At the r2SCAN meta-GGA level, η-Ta2N3 in Pnma shows a colour parameter L* of 66, a CIE 1976 a* coordinate of 1, a CIELAB b* (+ yellow, − blue) of -3 and a C*ab of 3.
According to r2SCAN meta-GGA, HfTiMoNi in F-43m has a colour parameter L* of 79, a CIE 1976 a* coordinate of 5, a CIELAB b* (+ yellow, − blue) of 3 and a C*ab of 6.